DFT results

* CaZn5O6 (space group P3m1): BLYP effective mass of electrons 0.22 m_0
* C10H2I2O2S2 (space group C2/c, #15): r²SCAN+D3(BJ) (remark: doubtful) effective mass of electrons 3.84 m_0
* Mg2CdZn2O5 (space group I-4m2): DFT-PBEsol effective mass of electrons 0.21 m_0
* AlScGa2O6 (space group C2/m, #12): DFT-HSE06 effective mass of electrons 0.37 m_0
* CdSnO2 (space group Pmm2), at 4 GPa: rVV10 (remark: doubtful) effective mass of electrons 0.33 m_0
* C6H12N2PdS4 (space group P-1, #2), at a pressure of 6 GPa: rev-vdW-DF2 (remark: doubtful) effective mass of electrons 1.95 m_0
* ordered ZnSiP1.5Sb0.5 (space group C2, #5), at the lattice parameters of Zn2Si2P3As: DFT-HSE06 effective mass of electrons 0.30 m_0
* FeSc3O6 (space group Cmc21, #36): DFT-PBEsol (remark: not the ground state; doubtful) effective mass of electrons 8.10 m_0
* LiNCO (space group R-3, #148): DFT-r2SCAN effective mass of electrons 3.22 m_0
* MoWN4 (space group P-6m2), +3% biaxial strain in the (11-20) plane: revTPSS effective mass of electrons 0.47 m_0
* CaGeAs2 (space group I-42d, #122): optB86b-vdW (remark: doubtful: the gap is so narrow that the bands may be inverted) effective mass of electrons 0.41 m_0
* K3Tl2Br5 (space group I4/mmm): DFT-r2SCAN effective mass of electrons 0.40 m_0